First-principles data

optB88-vdW//rev-vdW-DF2 predicts that the reaction SiHCl₃* → SiHCl₂* + Cl* on Si-terminated Mo₃Si(110) precovered with 3.7 N(CH₃)₂ per nm² (supercell area of 1.35 nm²) (remark: the same calculation in rev-vdW-DF2 missed its lab check on clean surfaces' barriers; the layer rearranges into a higher form than its reference, and a lower one may exist; the barrier may be too high, as the path starts above the reactants' lowest state; the search may have missed a lower arrangement of the layer; a lower path may have been missed; DFT didn't follow the whole path) has an activation energy of the reverse reaction from the separately adsorbed products of 2.03 eV. RPBE//rev-vdW-DF2 predicts that the reaction Si2H6* + Cl* → SiH3SiH2* + HCl* on Si-terminated PtSi(011) (axes b < a < c) precovered with 6.3 Cl per nm² (supercell area of 1.58 nm²) (remark: the barrier may be too high, as the path starts above the reactants' lowest state; the surface itself rearranges; the layer rearranges into a higher form than its reference, and a lower one may exist) has an activation energy of the reverse reaction from the separately adsorbed products of 1.70 eV. r2SCAN+rVV10//rev-vdW-DF2 gives CoCl₂(ads) → CoCl(ads) + Cl(ads) on CoSi₂(111) (Si termination, I precoverage 6.3 nm⁻²) (supercell area of 1.12 nm²) (remark: the same calculation in rev-vdW-DF2 missed its lab check on clean surfaces' barriers; the layer has a lower arrangement that the search missed; the saddle has no imaginary mode on a rigid slab; counts from the reactant's rearranged layer; the top may be too high, as its layer is in a higher form than the reactant's) an activation energy of the reverse reaction from the separately adsorbed products of 1.41 eV, a TS energy vs. gas-phase reactant of -1.15 eV and a ΔΔE_TS (covered − clean, each vs. gas phase) of 1.53 eV. RPBE//rev-vdW-DF2 predicts that HI* → H* + I*, RhAl(110), Al/Rh-terminated, 4.9 I·nm⁻² pre-adsorbed (supercell area of 1.01 nm²) (remark: a lower path, on which other bonds change too, may exist) has an activation energy of the reverse reaction from the separately adsorbed products of 1.37 eV and a TS energy vs. gas-phase reactant of 0.80 eV. RPBE//rev-vdW-DF2 predicts that the dissociation of adsorbed HCOOH into CHOH* and O* on Ru(0001) bearing 1.3 hexafluoroacetylacetonate per nm² (1.59 nm² cell, hfac: hexafluoroacetylacetonate) has an activation energy of the reverse reaction from the separately adsorbed products of 1.27 eV. optB88-vdW//rev-vdW-DF2 predicts that the reaction SiH2Cl2* → SiH2Cl* + Cl* on Ni-terminated δ-Ni2Si(100) (axes b < a < c) precovered with 22.9 Ni per nm² (1.05 nm² cell) (remark: the same calculation in rev-vdW-DF2 missed its lab check on clean surfaces' barriers; the path may rise further; only an estimate, as no saddle converged; further bonds break past the saddle) has an activation energy of the reverse reaction from the separately adsorbed products of 2.05 eV and a TS energy vs. gas-phase reactant of -0.97 eV. RPBE//rev-vdW-DF2 gives the reaction SiH₂I₂* → SiH₂I* + I* on Si-terminated NbSi₂(101̄2) precovered with 5.2 I per nm² (supercell area of 1.53 nm²) (remark: the surface itself rearranges; an adsorbed state may be short-lived; a lower path, on which other bonds change too, may exist) an activation energy of the reverse reaction from the separately adsorbed products of 2.12 eV. RPBE//rev-vdW-DF2 predicts that the reaction MoBr2* → MoBr* + Br* on Si-terminated tetragonal MoSi2(112) precovered with 12.1 O per nm² (1.24 nm² cell) (remark: the surface itself rearranges; the layer rearranges into a higher form than its reference, and a lower one may exist; the layer has a lower arrangement that the search missed; the saddle has no imaginary mode on a rigid slab; may include a further rebuilding of the surface) has an activation energy of the reverse reaction from the separately adsorbed products of 1.67 eV.